First-principles data

A two-dimensional structure of Cl4MgZn (space group C2/m, #12) (2-layer-thick film) was studied in PBE+D3(BJ), where its ⟨dNN⟩ equals 2.479 Å, its distance between the outermost atomic planes equals 8.657 Å and its average layer spacing d_avg equals 5.882 Å.
A sheet of BiSbS3 (space group R3m) (1 layer) was studied in PBE+D3(BJ), where its ⟨dNN⟩ equals 2.734 Å, its distance between the outermost atomic planes equals 6.578 Å and its a equals 3.935 Å.
Within PBE+D3(BJ), a two-dimensional structure of SeTeW (space group R3m, #160) (1 monolayer) is found to have a ⟨dNN⟩ of 2.606 Å, a distance between the outermost atomic planes of 3.513 Å and an a of 3.396 Å.
The (11-20) facet of α-Ti (8.7 Å slab) was studied in DFT (PBEsol), where its ⟨dNN⟩ equals 2.729 Å, its vertical distance between the film's topmost and bottommost nuclei equals 7.028 Å and its separation of the closest pair of atoms equals 2.700 Å.
A two-dimensional structure of Bi4GeSnTe8 (space group C2/m, #12) (2-layer-thick film) was studied in rev-vdW-DF2, where its ⟨dNN⟩ equals 3.060 Å, its distance between the outermost atomic planes equals 25.04 Å and its average layer spacing d_avg equals 13.87 Å.
Within DFT (PBEsol), the (11-20) facet of Cd2SeTe (space group P3m1, #156) (8.9 Å slab) is found to have a ⟨dNN⟩ of 2.633 Å, a vertical distance between the film's topmost and bottommost nuclei of 7.434 Å and a separation of the closest pair of atoms of 2.563 Å.
Within DFT (PBE), the (010) facet of Mg2PdPt (space group C2/m, #12) (9.0 Å slab) is found to have a ⟨dNN⟩ of 2.670 Å, a vertical distance between the film's topmost and bottommost nuclei of 8.031 Å and a separation of the closest pair of atoms of 2.567 Å.
Within DFT (PBEsol), the (001) facet of NbS2 (space group P42/mnm, #136) (6.6 Å slab) is found to have a ⟨dNN⟩ of 2.337 Å, a vertical distance between the film's topmost and bottommost nuclei of 5.242 Å and a separation of the closest pair of atoms of 2.256 Å.
Within DFT (PBEsol), a (110)-oriented film of Ni2Pt (roughly 8 Å in thickness, a {100} face of the cubic parent, outermost platinum substituted with palladium) is found to have a ⟨dNN⟩ of 2.411 Å, a distance between the outermost atomic planes of 5.729 Å and a distance from a substituted site to the nearest host atom in the film of 2.638 Å.
A two-dimensional structure of rhombohedral Bi2Se3 (3-layer-thick film) was studied in PBE+D3(BJ), where its ⟨dNN⟩ equals 2.904 Å, its distance between the outermost atomic planes equals 26.03 Å and its average layer spacing d_avg equals 9.508 Å.
The (11-20) facet of CrSi (space group P63/mmc, #194) (8.3 Å slab) was studied in DFT (PBE), where its ⟨dNN⟩ equals 2.334 Å, its vertical distance between the film's topmost and bottommost nuclei equals 6.289 Å and its separation of the closest pair of atoms equals 2.315 Å.
The (11-20) surface of WSiC2 (space group P3m1) (4.6 Å film) was studied in DFT (PBEsol), where its ⟨dNN⟩ equals 1.864 Å, its vertical distance between the film's topmost and bottommost nuclei equals 3.244 Å and its separation of the closest pair of atoms equals 1.814 Å.
The (010) surface of MgCd4STe4 (space group Cm) (6.9 Å film) was studied in DFT (r2SCAN), where its ⟨dNN⟩ equals 2.666 Å, its vertical distance between the film's topmost and bottommost nuclei equals 5.047 Å and its separation of the closest pair of atoms equals 2.477 Å.
Within DFT (PBE), the (010) surface of WMoGe2Si2 (space group Amm2) (4.6 Å film) is found to have a ⟨dNN⟩ of 2.548 Å, a vertical distance between the film's topmost and bottommost nuclei of 3.121 Å and a separation of the closest pair of atoms of 2.480 Å.
Within DFT (PBEsol), the (0001) facet of Co3Si (space group P63/mmc, #194) (7.9 Å slab) is found to have a ⟨dNN⟩ of 2.414 Å, a vertical distance between the film's topmost and bottommost nuclei of 6.020 Å and a separation of the closest pair of atoms of 2.406 Å.
Within DFT (PBEsol), the (110) facet of D03 LaMg3 (7.9 Å slab) is found to have a ⟨dNN⟩ of 3.145 Å, a vertical distance between the film's topmost and bottommost nuclei of 5.487 Å and a separation of the closest pair of atoms of 3.063 Å.
The (110) facet of N3Sc2Y (space group I4/mmm, #139) (6.9 Å slab) was studied in DFT (PBEsol), where its ⟨dNN⟩ equals 2.205 Å, its vertical distance between the film's topmost and bottommost nuclei equals 4.803 Å and its separation of the closest pair of atoms equals 2.146 Å.
The (110) facet of CdMn2Si (space group P4/mmm, #123) (5.8 Å slab) was studied in DFT (PBEsol), where its ⟨dNN⟩ equals 2.506 Å, its vertical distance between the film's topmost and bottommost nuclei equals 4.211 Å and its separation of the closest pair of atoms equals 2.361 Å.
The (11-20) facet of OSSc2Se (space group P63mc, #186) (7.1 Å slab) was studied in DFT (PBEsol), where its ⟨dNN⟩ equals 2.242 Å, its vertical distance between the film's topmost and bottommost nuclei equals 6.523 Å and its separation of the closest pair of atoms equals 1.869 Å.
Within DFT (PBEsol), the (100) facet of SiTi (space group Cmmm, #65) (3.6 Å slab) is found to have a ⟨dNN⟩ of 2.676 Å, a vertical distance between the film's topmost and bottommost nuclei of 2.016 Å and a separation of the closest pair of atoms of 2.676 Å.
The (010) facet of O5Ta2 (space group Cmmm, #65) (6.6 Å slab) was studied in DFT (PBE), where its ⟨dNN⟩ equals 1.939 Å, its vertical distance between the film's topmost and bottommost nuclei equals 4.552 Å and its separation of the closest pair of atoms equals 1.892 Å.
Within DFT (r2SCAN), the (11-20) surface of Sn3SSeTe (space group P3m1) (8.5 Å film) is found to have a ⟨dNN⟩ of 2.732 Å, a vertical distance between the film's topmost and bottommost nuclei of 6.880 Å and a separation of the closest pair of atoms of 2.592 Å.
The (001) facet of B4Co2Mo (space group Immm, #71) (12.4 Å slab) was studied in DFT (PBEsol), where its ⟨dNN⟩ equals 1.925 Å, its vertical distance between the film's topmost and bottommost nuclei equals 10.60 Å and its separation of the closest pair of atoms equals 1.782 Å.
A two-dimensional structure of HfSe4Sn (space group P2/m, #10) (3-layer-thick film) was studied in r2SCAN+D3(BJ), where its ⟨dNN⟩ equals 2.676 Å, its distance between the outermost atomic planes equals 15.64 Å and its average layer spacing d_avg equals 6.253 Å.